Calculated properties

a 2-atom Co cluster on bare monoclinic HfO2(-111) (lowest form found, unreacted with the surface) was studied in HSE06+D3(BJ)//r2SCAN+rVV10 (remark: the same calculation in r2SCAN+rVV10 missed its lab check; rests on an intact structure that is metastable against reacting with the surface), where its −E_form per atom of the adsorbed cluster, relative to isolated adatoms (positive = stable) equals 0.59 eV and its binding energy of one atom to the rest of the adsorbed cluster, relative to an isolated adatom (positive if bound) equals 1.18 eV.
Within r2SCAN + defect scattering theory, a native vanadium interstitial in vanadium trialuminide (I4/mmm) (D022 structure) (remark: not checked against measurements; only the initial slope, as a whole at.% may add far less; may not be converged with the cell's size; a host atom left its site as it relaxed) is found to have an isotropic average of the dilute-limit defect resistivity per at.% of 417 μΩ cm per at.%, a dρ_0,a/dc (c → 0) of 510 μΩ cm per at.% and a c-axis residual resistivity per atomic percent in the dilute limit of 230 μΩ cm per at.%.
Within B2GP-PLYP-D3(BJ)//ωB97X-D3(BJ), gaseous Ni(MeCp)F (name: fluoro(methylcyclopentadienyl)nickel) (remark: not checked against measurements; the double hybrid and the other functionals disagree) is found to have a vertical EA of 1.56 eV, an adiabatic electron affinity of 1.81 eV and a first VDE of the corresponding monoanion of 2.44 eV.
An interstitial F atom (F(i)) in zincblende gallium arsenide (charge -1, no free-carrier scattering, 1e20 defects/cm³) was studied in HSE06 (partly with r2SCAN force constants) + T-matrix and Boltzmann transport (remark: the same calculation in r2SCAN missed its lab check on dopants that give free carriers; the defect's scattering is probably a little low), where its average inverse phonon lifetime due to defects at 0.5 THz equals 0.062 ns⁻¹, its average inverse phonon lifetime due to defects at 1 THz equals 30 ns⁻¹, its average inverse phonon lifetime due to defects at 1.5 THz equals 12 ns⁻¹, its average inverse phonon lifetime due to defects at 2 THz equals 34 ns⁻¹, its average inverse phonon lifetime due to defects at 3 THz equals 41 ns⁻¹ and its average inverse phonon lifetime due to defects at 4 THz equals 9.2 ns⁻¹.
Within B3LYP-D4/C-PCM with no outer waters, aqueous C5H11NO2S (singlet, protonated at amine N; ligand, in any protonation state: L-methioninate) is found to have a bond distance d(N–H) for the H with the most positive atomic charge of 1.028 angstrom and a ZPE correction of 437.8 kJ/mol.
The reaction Cr* + NbF5(g) → [1 Nb in Cr's place, with 2 F adsorbed]* + CrF3(g) at a top Cr atom (originally bonded to 5 O) on bare Cr2O3(01-12) (1.32 nm² cell) was studied in RPBE//r2SCAN+rVV10 (remark: not checked against measurements), where its energy of reaction for the conversion equals 0.49 eV.
Within HSE06, aluminum adatom on free-standing single-layer 1T-HfS2 (remark: such values missed their lab check) is found to have a double donor level (2+/1+) above Ev of 0.81 eV, a double donor level (2+/1+) below Ec of 1.37 eV and an ε(+2/+1) − E_vac of -6.25 eV.
Within harmonic transition-state theory on optB88-vdW//rev-vdW-DF2, cyclo[C(C(CH2)2)CHCHC(CH3)CHCH](ads) → cyclo[C(C(CH2)2)CCHC(CH3)CHCH](ads) + H(ads) on Ru(10-15) (remark: the same calculation in rev-vdW-DF2 missed its lab check on barriers) is found to have a base-10 logarithm of the forward reaction rate constant in s⁻¹ at 200 °C of 5.8, a base-10 logarithm of the forward reaction rate constant in s⁻¹ at 300 °C of 7.0, a base-10 logarithm of the forward reaction rate constant in s⁻¹ at 400 °C of 7.8 and a common logarithm of the rate constant of the back reaction in s⁻¹ per site, at 300 °C and unit coverages of 6.0.